Calculated properties

| formula | space group | case | method | remark | electron affinity [eV] |
|---|---|---|---|---|---|
| ordered Mg₀.₁₂₅Zn₀.₈₇₅O (021) | Cm | terminated by Zn₄O₄ over MgZn₃O₄, from the bulk band edges | hybrid DFT (HSE06) | - | 4.24 |
| barium squarate (100) | I4/mcm | terminated by 2 O over 2 C, from the bulk band edges | hybrid DFT (HSE06) | - | 2.11 |
| gamma-manganese monosulfide (101̄0) | P6₃mc | terminated by MnS over MnS, from the bulk band edges | hybrid DFT (HSE06) | - | 2.93 |
| barium hexafluoronickelate(IV) | R3̄m | (101̄0) facet, terminated by F (out of 3 F) over 2 F (out of 3 F) and BaNi, from the bulk band edges | hybrid DFT (HSE06) | - | 6.64 |
| diantimony trioxide (110) | Pccn | terminated by Sb over O, from the bulk band edges | hybrid DFT (HSE06) | - | 2.44 |
| beryllium phosphinate (001) | P4₁2₁2 | terminated by H over P, from the bulk band edges | r²SCAN+rVV10 | - | 0.11 |
| Ba2ReO5 | Pnma | (101) surface, ending in 2 O over Ba, from the bulk band edges | DFT (r2SCAN) | - | 2.15 |
| Ag₂ZnGeTe₄ (110) | I4̄ | terminated by AgGeTe₂ over Te, from the bulk band edges | hybrid DFT (HSE06) | - | 4.05 |
| Ba₅Bi₃ (101̄1) | P6₃/mcm | terminated by half a layer of Ba over Bi, Ba, BaBi, Ba, Bi, 2 Ba and Bi, from the bulk band edges | hybrid DFT (HSE06) | - | 2.64 |
| CaNb2O6 | C2/m | (001) surface, ending in O over Nb, O and O, from the bulk band edges | DFT (r2SCAN) | - | 2.64 |
| YSc5N6 | C2/m | (111) surface, ending in Sc2N2 over Sc2N2, from the bulk band edges | DFT (r2SCAN) | - | 3.48 |
| cesium enneachlorodithallate(III) | R3̄c | (011̄2) facet, terminated by half a layer of Cl over Cs, from the bulk band edges | hybrid DFT (HSE06) | - | 4.67 |
| disodium disilicate (110) | P2₁/c | terminated by O over Na₂O₃, from the bulk band edges | DFT (r2SCAN) | - | 1.94 |
| MoMn₂P₁₂ (101̄) | C2/c | terminated by P over 3 P, from the bulk band edges | DFT (r2SCAN) | - | 5.14 |
| BaCa₂Te₃ (101̄2) | P3̄m1 | terminated by Te over BaCa₂Te, from the bulk band edges | hybrid DFT (HSE06) | - | 2.69 |
| B20 ruthenium monosilicide (111) | - | terminated by Ru over 3 Si, from the bulk band edges | hybrid DFT (HSE06) | - | 4.21 |
| K₃DyAs₂S₈ (111̄) | C2/c | terminated by half a layer of K over K and S, from the bulk band edges | hybrid DFT (HSE06) | 4f levels left out | 2.10 |
| CdZnTeSe (112̄0) | R3m | terminated by CdZnTeSe over CdZnTeSe, from the bulk band edges | r²SCAN+rVV10 | - | 4.40 |
| AuInO₂ (011̄2) | R3̄m | terminated by O over AuIn, from the bulk band edges | hybrid DFT (HSE06) | - | 4.52 |
| calcium tungsten oxide (111̄) | P2/c | terminated by O over O and O, from the bulk band edges | DFT (r2SCAN) | - | 3.86 |
| Bi₂AlSe₂BrCl₄ (101) | P1̄ | terminated by half a layer of Br over Cl, from the bulk band edges | hybrid DFT (HSE06) | - | 5.10 |
| MgNb₃O₈ (010) | Cm | terminated by half a layer of MgNb₃O₈ over MgNb₃O₈, from the bulk band edges | hybrid DFT (HSE06) | - | 3.42 |
| La₂MgO₄ (001) | Cmce | terminated by half a layer of O over O, from the bulk band edges | DFT (r2SCAN) | - | 2.35 |
| BaBi₂S₄ (130) | Cmcm | terminated by BaS over 2 S, from the bulk band edges | r²SCAN+rVV10 | - | 3.50 |